monoclinic BiInSb2Te6 (space group C2), ordered, space group C2, 54% unlike pairs; HSE06 (remark: doubtful: it includes the strain energy of another functional's geometry); total energy minus that of the Imm2 configuration in which 67% of pairs are unlike -0.471 meV atom⁻¹
orthorhombic Fe5Ni4Si3 (space group Imm2), ordered, space group Imm2, 50% unlike pairs; r2SCAN (remark: doubtful: it includes the strain energy of another functional's geometry); total energy minus that of the Imm2 configuration in which 67% of pairs are unlike 60.74 meV atom⁻¹